First-principles data

ZnO (zinc monoxide), Ag_Zn–N_O complex, charge +2, spin 1, about Cs symmetry, nucleus: O with 4 Zn at 1.90 to 2.01 Å, 2.86 Å from the atom with the most spin, mean of 2 alike; r²SCAN on HSE06 geometries (remark: in a test radical the isotropic part was over 25% off the all-electron value); ¹⁷O isotropic hyperfine coupling constant: -4.62 MHz; anisotropic ¹⁷O hyperfine coupling constant b (A∥ = a + 2b): -1.80 MHz
α-quartz silicon(IV) oxide (P3221), Zr_Si–K_i complex, charge 0, spin 1/2, about C1 symmetry, nucleus: O with 1 Si at 1.58 Å and 1 Zr at 1.98 Å, 1.98 Å from the atom with the most spin; r²SCAN on HSE06 geometries (remark: this charge is never the stable one; in a test radical the isotropic part was over 25% off the all-electron value); ¹⁷O isotropic hyperfine coupling constant: -5.34 MHz; anisotropic ¹⁷O hyperfine coupling constant b (A∥ = a + 2b): -2.63 MHz
α-aluminum(III) oxide, Cr_Al defect, charge +2, spin 1/2, about C1 symmetry, nucleus: O with 3 Al at 1.88 to 2.02 Å and 1 Cr at 1.96 Å, 1.96 Å from the atom with the most spin; DD-PBE0 on HSE06 geometries; ¹⁷O isotropic hyperfine coupling constant: -0.45 MHz; anisotropic ¹⁷O hyperfine coupling constant b (A∥ = a + 2b): -4.41 MHz; quadrupolar coupling constant χ of oxygen-17: 3.56 MHz; Voronoi atomic spin population ρ: 0.000 electrons
baddeleyite-type hafnium(IV) oxide, Lu_Hf–Lu_Hf complex, charge -1, spin 1/2, about C1 symmetry, nucleus: O with 3 Hf at 2.05 to 2.15 Å, 2.68 Å from the atom with the most spin; PBEsol on HSE06 geometries (remark: this charge is never the stable one); ¹⁷O isotropic hyperfine coupling constant: -8.01 MHz; anisotropic ¹⁷O hyperfine coupling constant b (A∥ = a + 2b): -15.9 MHz; quadrupolar coupling constant χ of oxygen-17: -1.57 MHz; Voronoi atomic spin population ρ: 0.102 electrons
argutite (germanium(IV) oxide), Ag_Ge defect, charge -1, spin 1, about D2h symmetry, nucleus: O with 3 Ge at 1.87 to 1.90 Å, 4.46 Å from the atom with the most spin, mean of 8 alike; DFT-HSE06; ¹⁷O isotropic hyperfine coupling constant: -1.06 MHz; anisotropic ¹⁷O hyperfine coupling constant b (A∥ = a + 2b): -0.74 MHz; quadrupolar coupling constant χ of oxygen-17: 8.08 MHz; asymmetry parameter of the electric-field-gradient (EFG) tensor: 0.15; Voronoi atomic spin population ρ: 0.007 electrons; spin-up minus spin-down p occupation in the atom's PAW sphere: 0.006 electrons
MgO (magnesium monoxide), B_Mg–V_O complex, charge +2, spin 1/2, about Cs symmetry, nucleus: O with 6 Mg at 2.08 to 2.13 Å, 3.67 Å from the atom with the most spin; DD-PBE0 on HSE06 geometries; ¹⁷O isotropic hyperfine coupling constant: -14.6 MHz; anisotropic ¹⁷O hyperfine coupling constant b (A∥ = a + 2b): -2.63 MHz; quadrupolar coupling constant χ of oxygen-17: -0.59 MHz; Voronoi atomic spin population ρ: 0.017 electrons
wurtzite AlN (P63mc), Ge on Al's site next to O on N's site, charge -1, spin 1/2, about C1 symmetry, nucleus: O with 3 Al at 1.77 to 1.84 Å, part of the defect, 2.59 Å from the atom with the most spin; DFT-HSE06 (remark: this charge is never the stable one); ¹⁷O isotropic hyperfine coupling constant: 3.69 MHz; anisotropic ¹⁷O hyperfine coupling constant b (A∥ = a + 2b): -3.66 MHz; quadrupolar coupling constant χ of oxygen-17: 4.03 MHz; asymmetry parameter of the electric-field-gradient (EFG) tensor: 0.28; Voronoi atomic spin population ρ: 0.024 electrons; spin-up minus spin-down p occupation in the atom's PAW sphere: 0.012 electrons
β-gallium sesquioxide (C2/m), Fe_Ga–Mg_Ga complex, charge -1, spin 5/2, on the Ga site with 6 O at a mean 2.00 Å and the Ga site with 6 O at a mean 2.00 Å, about C1 symmetry, nucleus: O with 2 Ga at 1.83 to 1.84 Å and 1 Fe at 1.98 Å, 1.98 Å from the atom with the most spin; DFT-HSE06; ¹⁷O isotropic hyperfine coupling constant: -15.7 MHz; anisotropic ¹⁷O hyperfine coupling constant b (A∥ = a + 2b): -1.97 MHz; quadrupolar coupling constant χ of oxygen-17: 5.91 MHz; asymmetry parameter of the electric-field-gradient (EFG) tensor: 0.19; Voronoi atomic spin population ρ: 0.100 electrons; local s-channel spin population (PAW-sphere projection): 0.009 electrons
HfSiO4 (hafnium(IV) silicate) (I41/amd), Si_Hf–H_i complex, charge +2, spin 1/2, about C1 symmetry, nucleus: O with 1 Si at 1.64 Å and 2 Hf at 2.16 to 2.23 Å, 2.5 Å from the atom with the most spin; DD-PBE0 on HSE06 geometries; ¹⁷O isotropic hyperfine coupling constant: -21.1 MHz; anisotropic ¹⁷O hyperfine coupling constant b (A∥ = a + 2b): -20.2 MHz; quadrupolar coupling constant χ of oxygen-17: 2.15 MHz; Voronoi atomic spin population ρ: 0.115 electrons
rutile titanium(IV) oxide, Pt_Ti defect, charge +2, spin 1, about C1 symmetry, nucleus: O with 3 Ti at 1.91 to 2.00 Å, 2.77 Å from the atom with the most spin, mean of 2 alike; DFT-HSE06; ¹⁷O isotropic hyperfine coupling constant: -1.15 MHz; anisotropic ¹⁷O hyperfine coupling constant b (A∥ = a + 2b): -1.45 MHz; Voronoi atomic spin population ρ: 0.015 electrons; spin-up minus spin-down p occupation in the atom's PAW sphere: 0.014 electrons
monoclinic zirconium(IV) oxide, Ti_Zr–O_i complex, charge +1, spin 1/2, about C1 symmetry, nucleus: O with 3 Zr at 2.05 to 2.15 Å and 1 O at 2.36 Å, 2.36 Å from the atom with the most spin; DD-PBE0 on HSE06 geometries; ¹⁷O isotropic hyperfine coupling constant: -18.5 MHz; anisotropic ¹⁷O hyperfine coupling constant b (A∥ = a + 2b): -13.9 MHz; quadrupolar coupling constant χ of oxygen-17: 0.92 MHz; Voronoi atomic spin population ρ: 0.080 electrons
ordered Hf0.5Zr0.5O2 (Pc), Ta_Hf–V_O complex, polar orthorhombic phase, Hf and Zr in alternate (001) planes, charge -2, spin 1/2, on the O site with 1 Hf and 2 Zr at a mean 2.11 Å, about C1 symmetry, nucleus: O with 2 Zr at 2.03 to 2.16 Å and 1 Hf at 2.09 Å, 3.61 Å from the atom with the most spin; DFT-HSE06; ¹⁷O isotropic hyperfine coupling constant: -6.26 MHz; anisotropic ¹⁷O hyperfine coupling constant b (A∥ = a + 2b): -2.32 MHz; Voronoi atomic spin population ρ: 0.026 electrons; local s-channel spin population (PAW-sphere projection): 0.001 electrons; spin-up minus spin-down p occupation in the atom's PAW sphere: 0.008 electrons